r2SCAN molecular dynamics gives a recoiling Al atom in hexagonal AlN (P63mc) (wurtzite structure, bonded to 4 N, 192-atom cell at 0 K, kicked about 3° off [11-20], 33° from pointing at a bonded neighbour, on a line that passes 0.2 Å from the Al atom 3.1 Å ahead) a highest kinetic energy reached by any atom except the primary knock-on atom after a recoil of 11.9 eV of 2.8 eV, a highest kinetic energy reached by any atom except the primary knock-on atom after a recoil of 14.3 eV of 3.4 eV, a highest kinetic energy reached by any atom except the primary knock-on atom after a recoil of 17.2 eV of 4.0 eV, a highest kinetic energy reached by any atom except the primary knock-on atom after a recoil of 20.6 eV of 4.7 eV, a highest kinetic energy reached by any atom except the primary knock-on atom after a recoil of 24.8 eV of 5.6 eV and a highest kinetic energy reached by any atom except the primary knock-on atom after a recoil of 29.7 eV of 6.4 eV. r2SCAN molecular dynamics predicts that a recoiling Ge atom in SiGe (F-43m) (bonded to 4 Si, 144-atom cell at 0 K, kicked along [0.32 -0.48 1], 26° from pointing at a bonded neighbour, on a line that passes 1.1 Å from the Si atom 2.2 Å ahead) has a highest kinetic energy reached by any atom except the primary knock-on atom after a recoil of 17.2 eV of 5.9 eV. r2SCAN molecular dynamics predicts that a recoiling Si atom in SiO2 (α-quartz structure, bonded to 4 O, 180-atom cell at 0 K, kicked about 3° off the line of one of its bonds, away from that neighbour, 66° from pointing at a bonded neighbour, 68° from the c axis, on a line that passes 1.4 Å from the Si atom 4.7 Å ahead) has a highest kinetic energy reached by any atom except the primary knock-on atom after a recoil of 35.7 eV of 3.4 eV, a highest kinetic energy reached by any atom except the primary knock-on atom after a recoil of 39.1 eV of 1.7 eV and a highest kinetic energy reached by any atom except the primary knock-on atom after a recoil of 42.8 eV of 3.0 eV. r2SCAN molecular dynamics gives a recoiling Si atom in cubic Si (Fd-3m) (bonded to 4 Si, 144-atom cell at 0 K, kicked along [-1 0.03 0.54], 40° from pointing at a bonded neighbour, on a line that passes 1.1 Å from the Si atom 3.7 Å ahead) a highest kinetic energy reached by any atom except the primary knock-on atom after a recoil of 6.91 eV of 2.9 eV, a highest kinetic energy reached by any atom except the primary knock-on atom after a recoil of 8.29 eV of 2.4 eV, a highest kinetic energy reached by any atom except the primary knock-on atom after a recoil of 9.95 eV of 2.1 eV, a highest kinetic energy reached by any atom except the primary knock-on atom after a recoil of 11.9 eV of 2.4 eV, a highest kinetic energy reached by any atom except the primary knock-on atom after a recoil of 14.3 eV of 2.5 eV and a highest kinetic energy reached by any atom except the primary knock-on atom after a recoil of 17.2 eV of 3.5 eV.